First-principles data

cubic CrMo [Pm-3m, #221] was studied in r2SCAN (remark: doubtful: it includes the strain energy of another functional's geometry), where its ΔE_mix vs. Im-3m Cr and Im-3m Mo equals 53.87 meV/atom.